{"compound": "melt-quenched amorphous InGaZnO4 (quench rate 270 K/ps)", "system": "In atom (bonded to 5 O; 3.35 Å from the defect) (the higher in coupling of 2 such) at an O vacancy holding one H (charge +1; as H on metal; the missing O was bonded to 1 In and 3 Zn; nearest metals Zn at 1.9 Å, Zn at 2.3 Å, In at 2.6 Å, Zn at 2.9 Å and Ga at 3.2 Å)", "method": "HSE06 on r2SCAN geometries", "remark": "such values missed their lab check, which had only other elements; a learned potential made the glass; includes a lasting rearrangement of the glass", "¹¹⁵In nuclear quadrupole coupling constant (C_Q) [MHz]": 310}